Within r2SCAN+rVV10, a W atom (in F4W; bonded to 4 F, and to 2 N of the surface) of reacted WF6 (split into F4W (on Al and N) and 2 × F (on Al)) on pristine AlN(10-10) (surface concentration Γ = 1.08 nm⁻²) (remark: other products may be lower) is found to have a smallest bonded W–F distance of 1.83 angstrom, a largest bonded W–F distance of 2.26 angstrom, a bond length between adsorbate W and surface N of 1.85 angstrom and a Δz above the uppermost heavy atom of the adsorbate-free surface of 1.4 angstrom. A W atom (bonded to 6 F, and to O of the surface) of intact adsorbed WF6 on a-HfO$_{2}$ functionalized with OH at 6.7 groups/nm² (surface concentration Γ = 0.84 nm⁻²) was studied in r2SCAN+rVV10 (remark: one small patch, and a learned potential made the glass; partly dissociated, with a bond stretched by over 18%; a bond of the surface opens), where its smallest bonded W–F distance equals 1.85 angstrom, its largest bonded W–F distance equals 2.18 angstrom, its bond length between adsorbate W and surface O equals 1.76 angstrom and its Δz above the uppermost heavy atom of the adsorbate-free surface equals 0.1 angstrom. A W atom (in F3W; bonded to 3 F, and to 2 Ru of the surface) of the adsorbed product of the step WF4* → WF3* + F* (earlier: WF6 dissociates at its bond to F, then the fragment gives F to the face) on clean Ru(0001) (surface concentration Γ = 0.99 nm⁻²) was studied in r2SCAN+rVV10 (remark: the product may have lower forms), where its smallest bonded W–F distance equals 1.88 angstrom, its largest bonded W–F distance equals 1.96 angstrom, its shortest W(adsorbate)–Ru(surface) bond length equals 2.37 angstrom, its distance from W to the farthest surface Ru atom bonded to it equals 2.40 angstrom and its Δz above the uppermost heavy atom of the adsorbate-free surface equals 1.9 angstrom. Within r2SCAN+rVV10, a W atom (in F5W; bonded to 5 F, and to O of the surface) of the adsorbed product of the step O-H* + WF6 → O-WF5* + HF on hydroxyl-terminated α-Al$_{2}$O$_{3}$(0001) at a bridging OH coverage of 15.3 nm⁻² (surface concentration Γ = 0.73 nm⁻²) (remark: the product may have lower forms) is found to have a smallest bonded W–F distance of 1.86 angstrom, a largest bonded W–F distance of 1.89 angstrom, a bond length between adsorbate W and surface O of 1.78 angstrom and a Δz above the uppermost heavy atom of the adsorbate-free surface of 2.3 angstrom. Within r2SCAN+rVV10, a W atom (in F5W; bonded to 5 F, and to 2 O of the surface) of the adsorbed product of the step O-H* + WF6 → O-WF5* + HF on hydroxyl-terminated wurtzite ZnO(0001) with bridging OH at a surface density of 5.6 nm⁻² (surface concentration Γ = 0.92 nm⁻²) (remark: the slab has an unscreened polarization field; the product may have lower forms) is found to have a smallest bonded W–F distance of 1.87 angstrom, a largest bonded W–F distance of 2.08 angstrom, a shortest W(adsorbate)–O(surface) bond length of 1.77 angstrom, a distance from W to the farthest surface O atom bonded to it of 2.12 angstrom and a Δz above the uppermost heavy atom of the adsorbate-free surface of 1.7 angstrom.